Relaxed structures from a DFT study of Cu on Si's site at the Lomer edge dislocation in Si (Fd-3m)

They can include metastable forms and reference structures, such as a clean host or a free molecule. Learned potentials proposed many of the starting structures, and made any amorphous part.

The defect in the dipole's cell (CuSi559, charge -1), relaxed in r2SCAN:
560
Lattice="19.118 -19.3038 -1.9265 19.1181 19.3038 1.9234 0 0 15.3992" pbc="T T T"
Si 19.126 -17.241 -0.002
Si 21.168 -15.869 -0.002
Si 17.291 -15.845 -0.002
Si 15.874 -11.682 -0.001
Si 19.61 -11.746 -0.002
Si 23.459 -11.739 -0.002
Si 12.098 -11.573 -0.002
Si 21.538 -10.355 -0.002
Si 25.444 -10.379 -0.002
Si 10.186 -10.28 -0.001
Si 14.024 -10.305 -0.002
Si 17.767 -10.322 -0.001
Si 8.273 -6.46 -0.001
Si 12.117 -6.461 -0.001
Si 15.824 -6.31 -0.001
Si 19.535 -6.195 -0.002
Si 23.4 -6.176 -0.002
Si 27.353 -6.047 -0.003
Si 31.275 -6.045 -0.003
Si 10.195 -5.228 -0.001
Si 6.491 -5.01 -0.001
Si 13.902 -5.014 -0.001
Si 17.581 -4.818 -0.002
Si 21.403 -4.809 -0.001
Si 25.293 -4.751 -0.003
Si 33.333 -4.742 -0.002
Si 29.315 -4.584 -0.002
Si 9.008 -1.233 -0.001
Si 11.393 -1.234 0
Si 5.403 -0.757 0.001
Si 15.001 -0.757 0.001
Si 1.523 -0.701 0.002
Si 18.888 -0.7 0.005
Si 35.879 -0.66 0.001
Si 22.781 -0.649 0.009
Si 26.719 -0.591 -0.046
Si 31.935 -0.536 -0.001
Si 18.823 -18.592 1.923
Si 17.54 -14.491 1.919
Si 21.371 -14.499 1.921
Si 19.501 -13.115 1.92
Si 23.38 -13.142 1.921
Si 15.785 -13.001 1.918
Si 10.192 -8.998 1.923
Si 14.037 -9.016 1.921
Si 17.775 -8.984 1.923
Si 21.544 -8.963 1.922
Si 25.447 -8.943 1.922
Si 29.315 -8.936 1.922
Si 8.262 -7.733 1.925
Si 12.124 -7.737 1.923
Si 15.883 -7.627 1.923
Si 19.624 -7.565 1.923
Si 23.466 -7.58 1.922
Si 27.376 -7.494 1.922
Si 10.198 -3.983 1.924
Si 6.585 -3.709 1.924
Si 13.813 -3.712 1.923
Si 17.402 -3.458 1.923
Si 21.237 -3.434 1.923
Si 25.188 -3.349 1.922
Si 33.452 -3.342 1.923
Si 29.311 -3.122 1.923
Si 8.51 -2.467 1.924
Si 11.888 -2.47 1.924
Si 4.982 -2.091 1.925
Si 15.417 -2.095 1.923
Si 19.218 -2.056 1.923
Si 23.086 -2.024 1.923
Si 35.556 -2.02 1.922
Si 27.078 -1.897 1.923
Si 31.557 -1.895 1.922
Si 7.933 1.9 1.924
Si 12.482 1.899 1.924
Si 3.906 2.027 1.924
Si 16.53 2.028 1.923
Si 20.485 2.072 1.923
Si 24.502 2.132 1.922
Cu 27.396 2.099 1.929
Si 34.377 2.115 1.922
Si 30.72 2.515 1.924
Si 10.205 3.11 1.924
Si 6.027 3.342 1.924
Si 14.392 3.341 1.924
Si 18.399 3.434 1.923
Si 22.356 3.464 1.923
Si 32.724 3.715 1.922
Si 26.082 3.92 1.92
Si 28.807 3.881 1.922
Si 8.256 7.477 1.924
Si 12.139 7.477 1.924
Si 16.052 7.565 1.924
Si 19.897 7.563 1.923
Si 23.62 7.64 1.922
Si 27.375 7.759 1.922
Si 10.197 8.917 1.924
Si 14.067 8.927 1.924
Si 17.968 8.954 1.924
Si 21.73 8.997 1.923
Si 25.459 9.03 1.922
Si 23.679 13.008 1.923
Si 16.109 13.136 1.924
Si 19.973 13.117 1.923
Si 18.107 14.502 1.924
Si 21.924 14.498 1.923
Si 19.177 -17.247 3.847
Si 21.198 -15.868 3.847
Si 17.363 -15.846 3.846
Si 15.871 -11.686 3.843
Si 19.609 -11.747 3.845
Si 23.458 -11.74 3.846
Si 12.087 -11.587 3.827
Si 21.537 -10.355 3.845
Si 25.444 -10.379 3.846
Si 14.016 -10.315 3.837
Si 17.764 -10.324 3.845
Si 8.274 -6.459 3.85
Si 12.118 -6.462 3.848
Si 15.825 -6.31 3.847
Si 19.535 -6.195 3.847
Si 23.4 -6.176 3.846
Si 27.353 -6.047 3.848
Si 31.275 -6.045 3.848
Si 10.196 -5.228 3.849
Si 6.491 -5.01 3.849
Si 13.902 -5.015 3.847
Si 17.582 -4.818 3.847
Si 21.403 -4.809 3.846
Si 25.293 -4.751 3.848
Si 33.333 -4.742 3.848
Si 29.316 -4.584 3.848
Si 9.008 -1.233 3.848
Si 11.393 -1.233 3.847
Si 5.403 -0.756 3.848
Si 15.002 -0.756 3.845
Si 1.522 -0.7 3.847
Si 18.887 -0.701 3.842
Si 35.879 -0.66 3.843
Si 22.781 -0.649 3.837
Si 31.937 -0.539 3.847
Si 7.542 0.55 3.848
Si 12.862 0.548 3.848
Si 3.59 0.672 3.849
Si 16.819 0.669 3.847
Si 20.713 0.708 3.846
Si 34.059 0.76 3.846
Si 10.2 4.57 3.849
Si 6.16 4.739 3.848
Si 14.24 4.737 3.847
Si 18.149 4.803 3.844
Si 21.981 4.81 3.839
Si 32.97 5.015 3.835
Si 29.221 5.183 3.805
Si 8.23 6.029 3.848
Si 12.169 6.028 3.847
Si 16.136 6.16 3.846
Si 20.014 6.187 3.841
Si 31.159 6.423 3.823
Si 17.961 10.347 3.848
Si 21.726 10.332 3.849
Si 25.455 10.311 3.849
Si 14.063 10.363 3.849
Si 16.04 11.732 3.849
Si 19.879 11.749 3.848
Si 23.612 11.697 3.848
Si 12.135 11.811 3.849
Si 18.282 15.873 3.849
Si 22.111 15.854 3.848
Si 20.299 17.256 3.848
Si 10.2 -10.262 3.86
Si 26.718 -0.595 3.893
Si 24.632 0.747 3.854
Si 28.105 1.219 3.895
Si 30.449 1.224 3.864
Si 25.625 5.08 3.874
Si 23.691 6.342 3.857
Si 27.392 6.539 3.891
Si 18.834 -18.59 5.773
Si 17.56 -14.489 5.771
Si 21.381 -14.498 5.772
Si 19.514 -13.113 5.771
Si 23.386 -13.141 5.771
Si 15.809 -12.993 5.772
Si 10.201 -8.988 5.782
Si 14.035 -9.021 5.764
Si 17.774 -8.987 5.77
Si 21.544 -8.964 5.771
Si 25.446 -8.945 5.772
Si 29.315 -8.938 5.772
Si 8.263 -7.731 5.777
Si 12.132 -7.729 5.777
Si 15.881 -7.631 5.768
Si 19.622 -7.566 5.771
Si 23.465 -7.581 5.771
Si 27.376 -7.497 5.772
Si 10.198 -3.981 5.772
Si 6.584 -3.707 5.772
Si 13.814 -3.709 5.77
Si 17.401 -3.457 5.77
Si 21.236 -3.43 5.767
Si 25.164 -3.375 5.788
Si 33.451 -3.342 5.773
Si 29.315 -3.134 5.782
Si 8.509 -2.466 5.772
Si 11.889 -2.468 5.772
Si 4.982 -2.089 5.773
Si 15.416 -2.091 5.77
Si 19.216 -2.052 5.769
Si 23.083 -2.017 5.766
Si 27.066 -1.954 5.795
Si 35.554 -2.015 5.77
Si 31.554 -1.896 5.772
Si 7.936 1.899 5.773
Si 12.463 1.897 5.772
Si 3.925 2.025 5.773
Si 16.474 2.022 5.771
Si 20.339 2.052 5.769
Si 24.143 2.093 5.765
Si 34.493 2.098 5.769
Si 27.622 2.435 5.798
Si 30.977 2.477 5.763
Si 10.199 3.108 5.772
Si 6.036 3.342 5.773
Si 14.362 3.34 5.772
Si 18.319 3.434 5.771
Si 22.153 3.454 5.768
Si 25.73 3.726 5.771
Si 32.896 3.723 5.769
Si 29.278 3.985 5.767
Si 8.256 7.476 5.773
Si 12.139 7.476 5.773
Si 16.052 7.564 5.772
Si 19.899 7.559 5.769
Si 23.617 7.645 5.782
Si 27.382 7.8 5.805
Si 10.197 8.917 5.773
Si 14.067 8.926 5.772
Si 17.969 8.951 5.771
Si 21.727 9 5.777
Si 25.451 9.041 5.784
Si 23.679 13.009 5.773
Si 16.109 13.136 5.774
Si 19.973 13.116 5.774
Si 18.107 14.502 5.773
Si 21.924 14.498 5.773
Si 19.183 -17.247 7.698
Si 21.202 -15.867 7.697
Si 17.371 -15.843 7.698
Si 15.882 -11.68 7.699
Si 19.614 -11.746 7.697
Si 23.461 -11.74 7.697
Si 12.116 -11.557 7.699
Si 21.539 -10.356 7.695
Si 25.445 -10.38 7.697
Si 10.193 -10.279 7.699
Si 14.038 -10.293 7.699
Si 17.772 -10.32 7.698
Si 8.275 -6.454 7.698
Si 12.125 -6.451 7.697
Si 15.821 -6.316 7.697
Si 19.533 -6.196 7.695
Si 23.39 -6.188 7.702
Si 27.35 -6.052 7.7
Si 31.277 -6.051 7.701
Si 10.199 -5.225 7.698
Si 6.49 -5.006 7.698
Si 13.907 -5.007 7.697
Si 17.578 -4.821 7.696
Si 21.401 -4.808 7.694
Si 25.28 -4.768 7.705
Si 33.333 -4.744 7.697
Si 29.316 -4.592 7.702
Si 9.007 -1.234 7.698
Si 11.39 -1.236 7.698
Si 5.405 -0.757 7.699
Si 14.991 -0.76 7.697
Si 1.528 -0.702 7.699
Si 18.866 -0.71 7.696
Si 22.742 -0.669 7.696
Si 35.888 -0.663 7.696
Si 26.678 -0.567 7.698
Si 31.945 -0.543 7.698
Si 7.543 0.55 7.698
Si 12.854 0.548 7.698
Si 3.594 0.672 7.699
Si 16.801 0.669 7.697
Si 20.678 0.709 7.696
Si 24.552 0.762 7.697
Si 34.078 0.767 7.696
Si 28.116 1.237 7.719
Si 30.492 1.25 7.697
Si 10.198 4.569 7.698
Si 6.164 4.739 7.698
Si 14.231 4.737 7.698
Si 18.13 4.805 7.696
Si 21.946 4.813 7.694
Si 25.613 5.029 7.693
Si 33.001 5.024 7.694
Si 29.301 5.231 7.694
Si 8.231 6.029 7.698
Si 12.164 6.028 7.698
Si 16.125 6.163 7.697
Si 19.994 6.194 7.696
Si 23.688 6.319 7.698
Si 27.392 6.484 7.7
Si 31.215 6.471 7.696
Si 17.962 10.345 7.697
Si 21.723 10.334 7.701
Si 25.452 10.319 7.706
Si 14.063 10.361 7.698
Si 16.041 11.73 7.698
Si 23.608 11.702 7.702
Si 12.134 11.809 7.699
Si 19.877 11.75 7.7
Si 18.28 15.876 7.697
Si 22.11 15.857 7.696
Si 20.297 17.26 7.696
Si 18.833 -18.59 9.624
Si 17.56 -14.488 9.624
Si 21.381 -14.498 9.623
Si 19.514 -13.112 9.623
Si 23.386 -13.141 9.622
Si 15.809 -12.993 9.625
Si 10.201 -8.986 9.614
Si 14.036 -9.019 9.633
Si 17.775 -8.984 9.625
Si 21.538 -8.971 9.623
Si 25.445 -8.948 9.623
Si 29.315 -8.94 9.623
Si 8.263 -7.73 9.621
Si 12.132 -7.728 9.619
Si 15.882 -7.628 9.628
Si 19.623 -7.563 9.624
Si 23.457 -7.593 9.623
Si 27.375 -7.5 9.623
Si 10.197 -3.982 9.624
Si 6.583 -3.707 9.624
Si 13.812 -3.711 9.625
Si 17.395 -3.461 9.622
Si 21.225 -3.439 9.622
Si 25.164 -3.361 9.622
Si 33.454 -3.344 9.622
Si 29.31 -3.125 9.623
Si 8.508 -2.467 9.623
Si 11.887 -2.469 9.624
Si 4.982 -2.089 9.624
Si 15.412 -2.092 9.624
Si 19.208 -2.056 9.622
Si 23.067 -2.025 9.622
Si 35.557 -2.017 9.622
Si 27.055 -1.911 9.624
Si 31.558 -1.896 9.623
Si 7.937 1.899 9.624
Si 12.459 1.897 9.623
Si 3.928 2.025 9.624
Si 16.466 2.022 9.623
Si 20.325 2.052 9.622
Si 24.121 2.096 9.623
Si 34.502 2.1 9.622
Si 27.613 2.466 9.622
Si 30.99 2.478 9.624
Si 10.198 3.108 9.623
Si 6.038 3.342 9.623
Si 14.357 3.341 9.624
Si 18.308 3.436 9.623
Si 22.135 3.459 9.623
Si 25.706 3.732 9.622
Si 32.908 3.727 9.622
Si 29.296 3.988 9.623
Si 8.257 7.475 9.623
Si 12.137 7.475 9.623
Si 16.049 7.564 9.623
Si 19.891 7.562 9.623
Si 23.616 7.632 9.622
Si 27.38 7.758 9.622
Si 10.197 8.915 9.623
Si 14.066 8.925 9.623
Si 17.965 8.954 9.624
Si 21.728 8.993 9.622
Si 25.457 9.023 9.622
Si 23.675 13.018 9.622
Si 16.109 13.134 9.624
Si 19.97 13.121 9.622
Si 18.104 14.505 9.622
Si 21.92 14.504 9.622
Si 19.177 -17.247 11.549
Si 21.198 -15.868 11.548
Si 17.363 -15.846 11.549
Si 23.458 -11.741 11.548
Si 25.443 -10.381 11.549
Si 10.199 -10.261 11.537
Si 8.273 -6.459 11.548
Si 12.117 -6.461 11.549
Si 19.534 -6.193 11.55
Si 23.391 -6.187 11.542
Si 27.35 -6.051 11.545
Si 31.277 -6.05 11.544
Si 10.196 -5.228 11.548
Si 6.49 -5.009 11.548
Si 13.901 -5.013 11.55
Si 25.28 -4.768 11.54
Si 33.332 -4.743 11.548
Si 29.316 -4.591 11.544
Si 9.007 -1.234 11.549
Si 11.39 -1.236 11.549
Si 5.405 -0.757 11.55
Si 14.991 -0.759 11.549
Si 18.865 -0.71 11.549
Si 22.742 -0.669 11.549
Si 35.888 -0.663 11.547
Si 26.678 -0.566 11.549
Si 31.944 -0.543 11.548
Si 7.543 0.55 11.549
Si 12.854 0.548 11.549
Si 3.594 0.672 11.55
Si 16.802 0.67 11.549
Si 20.677 0.709 11.548
Si 24.551 0.762 11.549
Si 34.077 0.767 11.547
Si 28.114 1.239 11.526
Si 10.198 4.569 11.549
Si 6.163 4.739 11.549
Si 14.231 4.737 11.549
Si 18.13 4.805 11.55
Si 25.613 5.03 11.55
Si 8.231 6.029 11.549
Si 12.164 6.028 11.549
Si 16.125 6.163 11.549
Si 19.993 6.194 11.549
Si 23.688 6.319 11.546
Si 27.392 6.484 11.544
Si 31.215 6.471 11.547
Si 17.961 10.345 11.55
Si 21.723 10.335 11.543
Si 25.452 10.32 11.538
Si 14.065 10.358 11.549
Si 16.041 11.73 11.55
Si 23.608 11.703 11.542
Si 12.137 11.804 11.549
Si 19.876 11.752 11.546
Si 18.282 15.874 11.549
Si 22.111 15.856 11.549
Si 20.299 17.259 11.548
Si 15.871 -11.685 11.553
Si 19.607 -11.748 11.551
Si 12.087 -11.586 11.569
Si 21.535 -10.358 11.55
Si 14.016 -10.314 11.559
Si 17.764 -10.323 11.55
Si 15.825 -6.308 11.551
Si 17.581 -4.815 11.55
Si 21.402 -4.807 11.551
Si 1.528 -0.702 11.55
Si 30.491 1.251 11.551
Si 21.946 4.813 11.551
Si 33 5.024 11.551
Si 29.3 5.231 11.552
Si 27.62 2.437 13.448
Si 27.382 7.801 13.438
Si 18.824 -18.592 13.473
Si 17.539 -14.491 13.476
Si 21.37 -14.499 13.474
Si 19.501 -13.116 13.475
Si 23.38 -13.143 13.473
Si 15.785 -13 13.478
Si 10.192 -8.998 13.473
Si 14.037 -9.016 13.475
Si 17.775 -8.984 13.474
Si 21.544 -8.963 13.473
Si 25.446 -8.944 13.472
Si 29.315 -8.937 13.472
Si 8.261 -7.733 13.472
Si 12.124 -7.736 13.474
Si 15.883 -7.627 13.474
Si 19.623 -7.565 13.473
Si 23.465 -7.58 13.473
Si 27.376 -7.496 13.472
Si 10.197 -3.982 13.474
Si 6.584 -3.709 13.474
Si 13.812 -3.711 13.475
Si 17.402 -3.455 13.476
Si 21.236 -3.429 13.478
Si 25.165 -3.373 13.456
Si 33.451 -3.341 13.473
Si 29.315 -3.133 13.464
Si 8.509 -2.467 13.474
Si 11.887 -2.469 13.475
Si 4.982 -2.09 13.475
Si 15.415 -2.092 13.474
Si 19.217 -2.05 13.477
Si 23.084 -2.016 13.478
Si 27.067 -1.952 13.452
Si 35.554 -2.015 13.474
Si 31.553 -1.894 13.474
Si 7.936 1.899 13.474
Si 12.463 1.897 13.475
Si 3.925 2.025 13.475
Si 16.475 2.023 13.475
Si 20.339 2.052 13.476
Si 24.142 2.094 13.479
Si 34.492 2.099 13.475
Si 30.975 2.477 13.485
Si 10.199 3.108 13.475
Si 6.036 3.342 13.474
Si 14.362 3.34 13.475
Si 18.319 3.434 13.475
Si 22.152 3.454 13.477
Si 25.728 3.727 13.472
Si 32.894 3.723 13.476
Si 29.277 3.986 13.478
Si 8.256 7.475 13.475
Si 12.139 7.475 13.475
Si 16.053 7.563 13.476
Si 19.899 7.559 13.477
Si 23.616 7.646 13.461
Si 10.197 8.915 13.475
Si 14.068 8.924 13.475
Si 17.969 8.951 13.476
Si 21.726 9.001 13.467
Si 25.45 9.042 13.461
Si 23.679 13.009 13.471
Si 16.109 13.136 13.474
Si 19.972 13.118 13.473
Si 18.106 14.503 13.474
Si 21.923 14.499 13.473
Si 7.542 0.549 15.399
Si 12.862 0.547 15.399
Si 3.59 0.671 15.399
Si 16.818 0.669 15.398
Si 20.714 0.708 15.399
Si 24.632 0.748 15.39
Si 34.059 0.76 15.397
Si 28.099 1.228 15.357
Si 30.445 1.226 15.383
Si 10.2 4.57 15.399
Si 6.16 4.739 15.399
Si 14.24 4.737 15.4
Si 18.149 4.804 15.402
Si 21.98 4.81 15.406
Si 32.969 5.015 15.408
Si 25.625 5.081 15.368
Si 29.22 5.183 15.44
Si 8.23 6.028 15.4
Si 12.169 6.028 15.4
Si 16.136 6.16 15.401
Si 20.013 6.188 15.404
Si 23.69 6.343 15.386
Si 31.158 6.424 15.419
Si 27.391 6.54 15.352
Si 17.962 10.347 15.398
Si 21.726 10.332 15.396
Si 25.455 10.311 15.395
Si 14.063 10.362 15.399
Si 16.041 11.731 15.399
Si 19.879 11.749 15.398
Si 23.612 11.697 15.396
Si 12.134 11.81 15.399
Si 18.281 15.876 15.4
Si 22.111 15.855 15.399
Si 20.298 17.258 15.399
